Calculated properties

With r²SCAN+rVV10, we obtain for a surface O atom (bonded to 3 Mo, and to Al of the adsorbate; 0.1 Å above the adsorbate-free surface's top heavy atom) beside intact adsorbed AlMe2(OiPr) on half-monolayer (2×1) phase of O in triply coordinated sites on Mo(110) (surface coverage 0.89 nm⁻²) (remark: at best metastable, as a reacted form is lower) a length of the shortest oxygen–molybdenum bond of 2.07 Å, a longest O–Mo bond of 2.17 Å and a d(O–Al_ads) of 1.85 Å.